Calculated properties

* La$_2$BiAlO$_6$ in Fm-3m: PBEsol (remark: doubtful) reciprocal of the direction-averaged inverse hole effective mass 1.406 m0
* Cd$_3$Hg$_2$S$_3$Se$_2$ in R3m: PBE lattice parameter a 4.285 Å, lattice parameter c 52.49 Å, theoretical density 5.924 g/cm3, average nearest-neighbour interatomic distance 2.599 Å, minimum first-shell distance around S 2.565 Å, maximum first-shell bond length around sulfur 2.609 Å
* CoNiSiS$_4$ in Cm: PBEsol V/N 15.5 Å3/atom
* NbMoCo$_6$ in P-6m2: PBE density of states within about 0.2 eV of the Fermi energy 0.804 states/eV per atom, spin polarisation near the Fermi level 2.44 %, maximum local spin moment 0.471 μ_B
* Mn in Fm-3m: LDA lattice parameter a 3.431 Å, theoretical density 9.036 g/cm3, average nearest-neighbour interatomic distance 2.426 Å; vs experiment: Mn (I-43m): density 7.43 g/cm³
* Al$_3$P$_2$As in P3m1: PBE0@PBE computed VBM–CBM gap 2.65 eV
* GeS, atomically thin sheet: PBE+SOC (remark: doubtful: it relaxed to a cell whose proportions differ from the given one's by over 8%) valence band maximum below the vacuum level 5.07 eV
* Y$_3$In$_2$Al$_3$N$_8$ in Cm, (001)-plane biaxial strain: -0.8%: PBEsol V/N 11.6 Å3/atom